Simulation summary

Calculations on TlAg2InSe4 (I-4) with r2SCAN+rVV10 yield an imaginary part of the interband dielectric function at 0.5 eV of 3.6, an imaginary part of the interband dielectric function at 0.75 eV of 3.6, an imaginary part of the interband dielectric function at 1 eV of 3.8, an imaginary part of the interband dielectric function at 1.25 eV of 4.7, an imaginary part of the interband dielectric function at 1.5 eV of 8.1 and an imaginary part of the interband dielectric function at 2 eV of 5.7.
With r2SCAN, we obtain for La₂Pt₄Ga₅ (Fmmm, orthorhombic) an orbital-resolved DOS at EF for La 5d (eV⁻¹ per La atom) of 0.38, an orbital-resolved DOS at EF for La 4f (eV⁻¹ per La atom) of 0.072, an orbital-resolved DOS at EF for Pt 5d (eV⁻¹ per Pt atom) of 0.19, an orbital-resolved DOS at EF for Ga 4s (eV⁻¹ per Ga atom) of 0.033 and an orbital-resolved DOS at EF for Ga 4p (eV⁻¹ per Ga atom) of 0.27.
Calculations on Rb₄YNp₃S₈ (R3̄m, rhombohedral) with r2SCAN+rVV10 yield an atomic volume of 28 A^3/atom.
Calculations on Mn4In4Se5S5 (Cm) with r2SCAN+rVV10 yield an average electron effective mass of 0.19 m₀.
Calculations on Ac5Np2O12 (P1) with r2SCAN+U yield a 6d-projected electron count per Ac site in the occupied bands of 1.0, an occupied Ac 6d band center relative to the valence band maximum of -2.99 eV, a 5f-projected electron count per Ac site in the occupied bands of 0.4, an occupied Ac 5f band center relative to the valence band maximum of -2.44 eV, a 6d-projected electron count per Np site in the occupied bands of 1.5 and an occupied Np 6d band center relative to the valence band maximum of -4.15 eV.
Calculations on Ca2FeTaO6 (P21/c) with r2SCAN+U shifted to the HSE06 gap yield a 589 nm refractive index for polarization 5° off the c-axis of 2.16, a RI at 589 nm (almost normal to the bc plane) of 2.17 and an index of refraction along b at a wavelength of 589 nm of 2.17.
With r2SCAN, we obtain for V12Ge3Si (Pmmm) an atomic volume of 13 A^3/atom.
Calculations on BaNiIO₆ (P312, trigonal) with r2SCAN yield a magnitude of the Ni quadrupole coupling constant of 36.8 MHz, a maximum nickel nuclear quadrupole resonance (NQR) frequency of 18.6 MHz, a zz component of the I electric-field-gradient tensor in its principal axis system of 2.05 ×10²¹ V/m², an EFG asymmetry parameter η at the I site of 0.31, a magnitude of the I quadrupole coupling constant of 34.2 MHz and a maximum iodine nuclear quadrupole resonance (NQR) frequency of 10.1 MHz.
Calculations on AsP₃ (R3m, rhombohedral) with r2SCAN+rVV10 shifted to the HSE06 gap yield a static index of refraction (electronic only) of 3.02, an ε_inf of 9.14, a refractive index at 589 nm of 3.47, a birefringence Δn at long wavelengths of 0.634, a Δn(589 nm) of 0.694 and a photon energy at which the direct absorption coefficient reaches 1 μm⁻¹ of 2.07 eV.
Calculations on HfTaFeCo (F4̄3m, cubic) with r2SCAN yield a formation energy of -0.2 eV atom⁻¹.
With r2SCAN+rVV10, we obtain for K₂Cr₂GeSe₆ (C2/m, monoclinic) an E_hull of 39 meV per atom, an E_coh per atom of 3.60 eV atom⁻¹ and a ρ of 4.42 g/cm³.
With r2SCAN+rVV10, we obtain for TlCuGa₂Br₈ (P3̄, trigonal) a Ga–Br nearest-neighbor distance of 2.33 Å, a Cu–Br nearest-neighbor distance of 2.64 Å and a Tl–Br nearest-neighbor distance of 3.71 Å.